DFT results

ScBiSb2Se2Te4, isolated sheet by WC (remark: doubtful: it includes the strain energy of another functional's geometry) -> mixing energy relative to isostructural BiSbSeTe2 and ScSbSeTe2 sheets 5.504 meV atom⁻¹